Computed values

reaction Zr(cyclo[CCHCHCHCH])(CH3)2(Cp)* → Zr(CH3)2(Cp)* + cyclo[CCHCHCHCH]* on Al-terminated D023-ZrAl3(110); rev-vdW-DF2 (remark: this method puts whole depositions too far uphill); ΔE_rxn (species adsorbed separately): -0.15 eV
elementary reaction MoO2Cl2(ads) + SiI3(ads) → MoO2Cl(ads) + SiClI3(ads) on Mo/Si-terminated tetr-MoSi2(110); rev-vdW-DF2 (remark: this method puts whole depositions too far uphill); ΔE_rxn (species adsorbed separately): 0.58 eV
α-cristobalite SiO2(101) with 4.9 F per nm², etch step (*O)SiF3 + ClF3(g) → *OClF2 + SiF4(g) (ClF3 breaking the last Si-O back bond; once the site has reacted with 2 HF), 1.63 nm² cell; HSE06-D3(BJ)//r2SCAN+rVV10 (remark: not checked against measurements; other bonds change too); energy of reaction for infinitely separated reactants and products: -0.04 eV; energy of the adsorbed products relative to the separated reactants: -0.28 eV
CH2CHC(ads) → CHCHC(ads) + H(ads) on the Rh(100) surface; RPBE//rev-vdW-DF2 (remark: not checked against measurements); ΔE_rxn (species adsorbed separately): 0.28 eV
bare Pd(111) surface, reaction SiH4 → SiH3* + H* (dissociative adsorption), 1.05 nm² supercell; r2SCAN+rVV10 (remark: not checked against measurements; r2SCAN+rVV10's magnetism here may be an artefact); overall reaction energy, from the separated reactants to the product: -2.58 eV; reaction energy relative to the separated reactants, product at the best site found: -2.66 eV
the reaction CF3C(O)CC(CF3)O* → CF2C(O)CC(CF3)O* + F* on Al/Cu-terminated θ-CuAl2(101); RPBE//rev-vdW-DF2 (remark: not checked against measurements); ΔE_rxn (species adsorbed separately): -1.83 eV
Ge(100)(2×1) with two H atoms per dimer (one on each Ge), etch step (*Ge)2(*GeH)Ge• + HF(g) → (*Ge)2(*GeH)GeF + H(g) (the dangling bond taking F from HF), cell area 1.28 nm²; rev-vdW-DF2//r2SCAN+rVV10 (remark: not checked against measurements); energy of reaction for infinitely separated reactants and products: 1.27 eV
CHCHO(ads) → C2H2(ads) + O(ads) on the Ir(100) surface; RPBE//rev-vdW-DF2 (remark: not checked against measurements); ΔE_rxn (species adsorbed separately): -0.44 eV
Cl stripping from SiCl2OC(CH3)(CHC(CH3)(O))* to SiClOC(CH3)(CHC(CH3)(O))* + Cl* on ScSi(010) with Sc/Si termination (axes c < a < b); rev-vdW-DF2 (remark: not checked against measurements); ΔE_rxn (species adsorbed separately): -1.19 eV
CH3CHOH(ads) → CH3CHO(ads) + H(ads) on the Ni(111) surface; RPBE//rev-vdW-DF2 (remark: not checked against measurements); ΔE_rxn (species adsorbed separately): -0.32 eV
Al(N(CH3)2)2(acac)* → Al(N(CH3)2)2* + acac* on the Al/Ru-terminated RuAl(110) surface, acac: acetylacetonate; optB88-vdW//rev-vdW-DF2 (remark: this method puts whole depositions too far uphill); ΔE_rxn (species adsorbed separately): 0.65 eV
reaction Si2H6* → 2 SiH3* on Co/Si-terminated CoSi(100) precovered with 3.4 CH2CHCH2 per nm², supercell area of 1.17 nm²; optB88-vdW//rev-vdW-DF2 (remark: not checked against measurements; the layer rearranges into a higher form than its reference, and a lower one may exist; an adsorbed state may be short-lived; it may split as it lands); ΔE_rxn (species adsorbed separately): 0.04 eV
amorphous-phase InGaZnO4, reaction Ga-O + HCl → Ga-Cl + H-O of one molecule with one Ga-O bond, lowest among the bonds of this kind examined; r2SCAN+rVV10 (remark: this method missed its lab check on reaction energies; a learned potential made the glass; the search is unsure in glasses with a metal; includes a lasting rearrangement of the glass); reaction energy ΔE referenced to the isolated molecule and the bare glass, negative if favorable: -1.11 eV
amorphous-phase Hf2Si2O5N2, reaction Si-N + H2 → Si-H + H-N of one molecule with one Si-N bond, lowest among the bonds of this kind examined; PBE0-D3(BJ) on r2SCAN+rVV10 geometries (remark: the same calculation in r2SCAN+rVV10 missed its lab check on reaction energies; a learned potential made the glass; the search is unsure in glasses with a metal); reaction energy ΔE referenced to the isolated molecule and the bare glass, negative if favorable: -1.36 eV
dissociation of adsorbed CH3CH2I into adsorbed C2H5 and I on C6H6-precovered Mo(110) (1.7 C6H6 per nm²), supercell area of 1.75 nm²; rev-vdW-DF2 (remark: not checked against measurements); ΔE_rxn (species adsorbed separately): -2.06 eV
H2O(a) + Cl(a) → HCl(a) + OH(a) on Ni2Al3(10-11) (Al-terminated); RPBE//rev-vdW-DF2 (remark: not checked against measurements); ΔE_rxn (species adsorbed separately): 0.67 eV
CH3CHCHC* → CH2CHCHC* + H* on the Si/Ti-terminated C54-TiSi2(131) surface (lattice parameters a < b < c); optB88-vdW//rev-vdW-DF2 (remark: not checked against measurements); ΔE_rxn (species adsorbed separately): 0.15 eV
bare AlN(10-10), etch step *NH2 + *NH → *N + NH3(g) (NH3 forming from NH2 and a neighbouring NH; once the site has reacted with 3 HBr), 0.93 nm² cell; HSE06-D3(BJ)//r2SCAN+rVV10 (remark: not checked against measurements; other bonds change too; the initial surface may have a lower form); reaction energy (to the separated products, at the best site found): 3.89 eV
the reaction SiI2OCH3* → CH3O* + SiI2* on Si-terminated HfSi(210) (axes b < c < a); RPBE//rev-vdW-DF2 (remark: not checked against measurements); ΔE_rxn (species adsorbed separately): -0.25 eV
reaction Hf(N(CH3)2)3(NH2)(Cp)* → Hf(N(CH3)2)2(NH2)(Cp)* + N(CH3)2* on Hf/N-terminated HfN(100); RPBE//rev-vdW-DF2 (remark: this method puts whole depositions too far uphill); ΔE_rxn (species adsorbed separately): -1.14 eV
reaction Ni(cyclo[C(CHCH3)CHCHCHCH])* → Ni* + cyclo[C(CHCH3)CHCHCHCH]* on Ni/Si-terminated NiSi(010) (axes b < a < c); r2SCAN+rVV10//rev-vdW-DF2 (remark: this method puts whole depositions too far uphill; a bond is so stretched that an adsorbate may be little more than its pieces); ΔE_rxn (species adsorbed separately): -0.38 eV
decomposition of SiH2I2* to SiHI2* + H* over silicon-terminated TaSi2(10-12) with preadsorbed bromine (7.9 atoms/nm²), supercell area of 1.53 nm²; r2SCAN+rVV10//rev-vdW-DF2 (remark: not checked against measurements; the surface itself rearranges; an adsorbed state may be short-lived; it may split as it lands; the layer has a lower arrangement that the search missed; may include a further rebuilding of the surface); ΔE_rxn (species adsorbed separately): 0.51 eV
CH3C(CH3)O(ads) → CH3C(CH2)O(ads) + H(ads) on the W(110) surface; optB88-vdW//rev-vdW-DF2 (remark: not checked against measurements); ΔE_rxn (species adsorbed separately): -0.60 eV
Si(111) with one H bonded to every outermost Si atom, etch step (*Si)2Si(OH)2 + OH(g) → (*Si)Si(OH)3 + *Si• (OH• breaking the Si-Si back bond; once the site has reacted with 1 H2O), 1.15 nm² supercell; r2SCAN+rVV10 (remark: not checked against measurements; the path was followed in a higher electronic state); reaction energy ΔE_r from the isolated reactants to the product: -2.88 eV